{"compound": "Si/Ti-terminated (131) surface of C54-structured TiSi2 containing one Mg-on-Si point defect at a depth of 4.6 Å", "system": "lattice parameters a < b < c", "method": "rev-vdW-DF2", "remark": "this method missed its lab check on pure metals", "substitution energy of Mg for Si relative to bulk Mg and bulk Si [eV]": 1.52}
{"compound": "B on Ni's site in amorphous Ni50Ta50", "system": "mean over sites", "method": "RPBE on r2SCAN geometries", "remark": "not checked against measurements; a learned potential made the glass; only 2 sites gave a value", "substitutional defect formation energy (bulk B and bulk Ni reservoirs) [eV]": 0.26}
{"compound": "substitutional Nb at the Co site 3.0 Å below the Co/Si-terminated CoSi(100) surface", "method": "r2SCAN+rVV10 on rescaled rev-vdW-DF2 geometries", "remark": "the same calculation in rev-vdW-DF2 missed its lab check on pure metals; the slab may have a lower magnetic state; the clean slab may be magnetic", "Nb_Co defect formation energy (μ_Nb from solid Nb, μ_Co from ferromagnetic bulk Co) [eV]": 1.95}
{"compound": "one Zr atom replacing one Si atom 2.7 Å under the Si-terminated (011) face of IrSi", "system": "axis convention b < a < c", "method": "r2SCAN+rVV10 on rescaled rev-vdW-DF2 geometries", "remark": "the same calculation in rev-vdW-DF2 missed its lab check on pure metals; a whole plane shifted sideways, so it may depend on the slab's size", "substitution energy of Zr for Si relative to bulk Zr and bulk Si [eV]": 0.01}
{"compound": "Sc_Rh defect 5.2 Å below the Rh(110) surface", "method": "r2SCAN+rVV10 on rescaled rev-vdW-DF2 geometries", "remark": "the same calculation in rev-vdW-DF2 missed its lab check on pure metals; run without spin, though it may be magnetic", "substitution energy of Sc for Rh relative to bulk Sc and bulk Rh [eV]": -2.23}
{"compound": "Zn on W's site in amorphous W64B20N16", "system": "mean over sites", "method": "PBEsol on r2SCAN geometries", "remark": "not checked against measurements; a learned potential made the glass", "substitutional defect formation energy (bulk Zn and bulk W reservoirs) [eV]": 1.01}
{"compound": "Nb in place of one Co atom 3.8 Å below the Co/Si-terminated CoSi2(110) surface", "method": "RPBE on rescaled rev-vdW-DF2 geometries", "remark": "the same calculation in rev-vdW-DF2 missed its lab check on pure metals; metastable, as the impurity lies lower away from the site", "Nb_Co defect formation energy (μ_Nb from solid Nb, μ_Co from ferromagnetic bulk Co) [eV]": 2.07}
{"compound": "substitutional H at the Mo site 1.5 Å below the Si-terminated Mo3Si(110) surface", "system": "side-of-vacancy site for H, vacancy formation energy included", "method": "RPBE on rescaled rev-vdW-DF2 geometries", "remark": "the same calculation in rev-vdW-DF2 missed its lab check on pure metals", "defect formation energy of substitutional H at Mo site, referenced to gaseous ½ H2 and elemental solid Mo [eV]": 1.97, "seg. energy (ref. like site at depth 4.1 Å, negative favors this site) [eV]": -0.16}
{"compound": "Ta at an Ru site in a-Ru72B28", "system": "site-averaged", "method": "RPBE on r2SCAN geometries", "remark": "not checked against measurements; a learned potential made the glass", "substitutional defect formation energy (bulk Ta and bulk Ru reservoirs) [eV]": -1.03}
{"compound": "single nickel atom in place of N in the top plane of the TiN (100) surface", "system": "Ni displaced from the lattice site after relaxation", "method": "rev-vdW-DF2", "remark": "this method missed its lab check on pure metals", "substitution energy (Ni taken from ferromagnetic solid Ni, N returned to gaseous NH3 minus 3/2 H2) [eV]": 2.68, "seg. energy (ref. like site at depth 4.3 Å, negative favors this site) [eV]": -1.88}
{"compound": "substitutional Pd at the Si site 5.4 Å below the Sc-terminated ScSi(010) surface", "system": "axes c < a < b", "method": "r2SCAN+rVV10 on rescaled rev-vdW-DF2 geometries", "remark": "the same calculation in rev-vdW-DF2 missed its lab check on pure metals; run without spin, though it may be magnetic", "substitution energy of Pd for Si relative to bulk Pd and bulk Si [eV]": 0.49}
{"compound": "Pd-doped stepped Ru(10-15) (one dopant atom on the Ru site 2.3 Å below the surface)", "method": "r2SCAN+rVV10 on rescaled rev-vdW-DF2 geometries", "remark": "the same calculation in rev-vdW-DF2 missed its lab check on pure metals", "substitution energy of Pd for Ru relative to bulk Pd and bulk Ru [eV]": 0.74, "seg. energy (ref. like site at depth 3.9 Å, negative favors this site) [eV]": 0.22}
{"compound": "substitutional Zn at a top-layer Al site of the Al-terminated NiAl(100) surface", "method": "r2SCAN+rVV10 on rescaled rev-vdW-DF2 geometries", "remark": "the same calculation in rev-vdW-DF2 missed its lab check on pure metals; the clean slab may be magnetic", "substitution energy of Zn for Al relative to bulk Zn and bulk Al [eV]": 0.10}
{"compound": "substitutional Ge at the Si site 0.7 Å below the Si/Ti-terminated TiSi(210) surface", "system": "cell axes ordered b < c < a", "method": "rev-vdW-DF2", "remark": "this method missed its lab check on pure metals", "substitution energy of Ge for Si relative to bulk Ge and bulk Si [eV]": 0.08, "seg. energy (ref. like site at depth 5.0 Å, negative favors this site) [eV]": -0.29}
{"compound": "substitutional Ir at a top-layer Al site of the Al-terminated Al3Ta(110) surface", "method": "r2SCAN+rVV10 on rescaled rev-vdW-DF2 geometries", "remark": "the same calculation in rev-vdW-DF2 missed its lab check on pure metals", "substitution energy of Ir for Al relative to bulk Ir and bulk Al [eV]": 0.24, "seg. energy (ref. like site at depth 5.3 Å, negative favors this site) [eV]": 0.31}
{"compound": "Zr in place of one Si atom 1.9 Å below the Si-terminated PtSi(011) surface", "system": "axes b < a < c", "method": "r2SCAN+rVV10 on rescaled rev-vdW-DF2 geometries", "remark": "the same calculation in rev-vdW-DF2 missed its lab check on pure metals", "substitution energy of Zr for Si relative to bulk Zr and bulk Si [eV]": 0.27, "seg. energy (ref. like site at depth 5.1 Å, negative favors this site) [eV]": -0.01}
{"compound": "substitutional W at the Si site 2.6 Å below the Si/Ti-terminated Ti5Si3(0001) surface", "method": "RPBE on rescaled rev-vdW-DF2 geometries", "remark": "the same calculation in rev-vdW-DF2 missed its lab check on pure metals", "substitution energy of W for Si relative to bulk W and bulk Si [eV]": 2.79}
{"compound": "scandium substituting for a single silicon atom 3.5 Å beneath the nickel-terminated (100) surface of delta-Ni2Si", "system": "axis convention b < a < c", "method": "r2SCAN+rVV10 on rescaled rev-vdW-DF2 geometries", "remark": "the same calculation in rev-vdW-DF2 missed its lab check on pure metals; the clean slab may be magnetic", "substitution energy of Sc for Si relative to bulk Sc and bulk Si [eV]": 1.07}
{"compound": "Pt on one N site 2.4 Å below the N-terminated ε-TaN(10-11) surface", "method": "RPBE on rescaled rev-vdW-DF2 geometries", "remark": "the same calculation in rev-vdW-DF2 missed its lab check on pure metals; metastable, as a structure with a displaced host atom lies over 1 eV lower", "ΔE_sub for Pt replacing N, bulk Pt and gas-phase NH3 − 3/2 H2 references [eV]": 5.79, "seg. energy (ref. like site at depth 4.8 Å, negative favors this site) [eV]": -0.24}
{"compound": "Zn on W's site in amorphous W2C", "system": "mean over sites", "method": "RPBE on r2SCAN geometries", "remark": "not checked against measurements; a learned potential made the glass", "substitutional defect formation energy (bulk Zn and bulk W reservoirs) [eV]": 0.71}
{"compound": "Be at an Ru site in a-Ru70Ta30", "system": "site-averaged", "method": "r2SCAN", "remark": "not checked against measurements; a learned potential made the glass", "substitutional defect formation energy (bulk Be and bulk Ru reservoirs) [eV]": -0.35}
{"compound": "substitutional Nb at the Al site 4.3 Å below the Al/Rh-terminated RhAl(110) surface", "method": "RPBE on rescaled rev-vdW-DF2 geometries", "remark": "the same calculation in rev-vdW-DF2 missed its lab check on pure metals", "substitution energy of Nb for Al relative to bulk Nb and bulk Al [eV]": 1.74}
{"compound": "Ta at an Cu site in a-Cu50Zr50", "system": "site-averaged", "method": "r2SCAN", "remark": "not checked against measurements; a learned potential made the glass", "substitutional defect formation energy (bulk Ta and bulk Cu reservoirs) [eV]": 1.28}
{"compound": "Pd at an Ti site in a-Ti47N33O20", "system": "site-averaged", "method": "PBEsol on r2SCAN geometries", "remark": "not checked against measurements; a learned potential made the glass", "substitutional defect formation energy (bulk Pd and bulk Ti reservoirs) [eV]": 3.57}